DFT results

According to LAK, CoIrPt4 [Cmmm] has a N(E) within ~0.2 eV of E$_{F}$ of 0.867 states/eV per atom, a spin polarisation of the electronic states near the Fermi level of -9.32 % and a largest on-site spin moment of 2.428 μ_B.

At the r²SCAN level, BaCdPt [P4/nmm] (+2.4% biaxial strain in the (001) plane, other dimensions held) shows a N(E) within ~0.2 eV of E$_{F}$ of 0.259 states/eV per atom, a strain energy per atom of 9.005 meV atom⁻¹ and a direction-averaged in-plane stress σ$_{ip}$ (positive for tension) of 2.158 GPa.

At the optB88-vdW level, Pd8Cd [I4/mmm] shows a N(E) within ~0.2 eV of E$_{F}$ of 1.354 states/eV per atom.

At the LAK level, LiIr2NaO6 [R3] shows a N(E) within ~0.2 eV of E$_{F}$ of 0.568 states/eV per atom.

According to HSE12s+SOC, hexagonal ScTaPt$_{4}$Ga$_{2}$ [P$\bar{6}$m2] (at 6 GPa) has a N(E) within ~0.2 eV of E$_{F}$ of 0.329 states/eV per atom.

According to r²SCAN, hexagonal Mg$_{2}$NiAl [P6$_{3}$/mmc] (+1.5% uniaxial strain along [1-100]) has a N(E) within ~0.2 eV of E$_{F}$ of 0.338 states/eV per atom, a strain energy per atom of 1.156 meV atom⁻¹ and a uniaxial normal stress (compression negative) of 1.410 GPa.

At the HSE06 level, tetragonal ordered W$_{1.5}$Mo$_{1.5}$Pt [P$\bar{4}$m2] (+2.4% biaxial strain in the (001) plane) shows a N(E) within ~0.2 eV of E$_{F}$ of 0.597 states/eV per atom.

At the r²SCAN+SOC level, rhombohedral Hf$_{2}$V$_{3}$Rh [R$\bar{3}$m] (+0.5% biaxial strain in the (0001) plane) shows a N(E) within ~0.2 eV of E$_{F}$ of 0.560 states/eV per atom, a strain energy per atom of 0.546 meV atom⁻¹ and a direction-averaged in-plane stress σ$_{ip}$ (positive for tension) of 1.182 GPa.

At the OFR2 level, L12 ZrIr$_{3}$ shows a N(E) within ~0.2 eV of E$_{F}$ of 0.693 states/eV per atom and a Fermi velocity averaged over the Fermi surface of 5.139 10⁵ m/s.

At the PBEsol level, PdNi3 [I4/mmm] shows a N(E) within ~0.2 eV of E$_{F}$ of 1.621 states/eV per atom, a spin polarisation of the electronic states near the Fermi level of -79.95 %, a Hill-averaged shear modulus G$_{H}$ of 94.64 GPa, an E$_{Hill}$ of 248.1 GPa, a C$_{11}$ of 296.9 GPa and a C$_{12}$ of 182.6 GPa.

At the SCAN level, cubic BaNbO$_{3}$ (at 3 GPa) shows a N(E) within ~0.2 eV of E$_{F}$ of 0.252 states/eV per atom.

At the r²SCAN+rVV10 level, tetragonal LaOs$_{2}$Zn$_{2}$C [P4/mmm] shows a N(E) within ~0.2 eV of E$_{F}$ of 0.525 states/eV per atom.

According to AM05, monoclinic Ge$_{3}$Si$_{4}$C$_{3}$ [Cm] has a N(E) within ~0.2 eV of E$_{F}$ of 0.098 states/eV per atom.

According to LDA, cubic MgFeIrSn [F$\bar{4}$3m] has a N(E) within ~0.2 eV of E$_{F}$ of 0.935 states/eV per atom, a Fermi velocity averaged over the Fermi surface of 3.041 10⁵ m/s, a spin polarisation of the electronic states near the Fermi level of -28.77 % and a largest on-site spin moment of 0.181 μ_B.

According to r²SCAN, CeRu2As2 [I4/mmm, tetragonal] ((001)-plane biaxial strain: +2%) has a N(E) within ~0.2 eV of E$_{F}$ of 1.666 states/eV per atom, a spin polarisation of the electronic states near the Fermi level of 67.73 % and a largest on-site spin moment of 0.585 μ_B.

According to PBEsol, rhombohedral RuPt$_{2}$AgCu$_{4}$ [R$\bar{3}$m] (+1.5% biaxial strain in the (11-20) plane, other dimensions held) has a N(E) within ~0.2 eV of E$_{F}$ of 0.732 states/eV per atom, a spin polarisation of the electronic states near the Fermi level of -27.19 %, a largest on-site spin moment of 1.365 μ_B and a direction-averaged in-plane stress σ$_{ip}$ (positive for tension) of 6.200 GPa.